Calculated properties

PBEsol on HSE06 geometries predicts that Ga on Ge's site next to a vacancy of Ge in diamond-cubic Ge (Fd-3m) (at the measured lattice, charge 0, spin 1/2, about Cs symmetry, nucleus: Ge with 4 Ge at 2.45 to 2.48 Å, 2.48 Å from the atom with the most spin, mean of 2 alike) (remark: sensitive to the k-mesh; rough, as it's sensitive to the k-mesh; the isotropic part lacks core polarization) has an isotropic component of the germanium-73 hyperfine tensor of -6.74 MHz and a b(⁷³Ge) (hyperfine tensor with A∥ = a + 2b) of -1.59 MHz.

DD-PBE0 on HSE06 geometries gives substitutional Os on the Ge site (OsGe) in rutile GeO₂ (P4₂/mnm) (charge 0, spin 1, about D2h symmetry, nucleus: Ge with 6 O at 1.86 to 1.93 Å, 2.93 Å from the atom with the most spin, mean of 2 alike) (remark: the isotropic part lacks core polarization) an isotropic component of the germanium-73 hyperfine tensor of 4.20 MHz and a b(⁷³Ge) (hyperfine tensor with A∥ = a + 2b) of 0.08 MHz.

DD-PBE0 on HSE06 geometries gives the vanadium interstitial in zinc-blende Si₀.₅Ge₀.₅ (an ordered alloy, charge +1, spin 2, about Td symmetry, nucleus: Ge with 4 Si at 2.38 to 2.40 Å, 4.89 Å from the atom with the most spin, mean of 4 alike) (remark: the ground state is unsure; a mean over unlike nuclei or directions; the isotropic part lacks core polarization) an isotropic component of the germanium-73 hyperfine tensor of -3.20 MHz and a b(⁷³Ge) (hyperfine tensor with A∥ = a + 2b) of -0.18 MHz.